DFT results

[r²SCAN+D3(BJ)-ATM] Ti5In4Ga (P4/mmm), (110) surface, 8.3 Å film: work function = 4.16 eV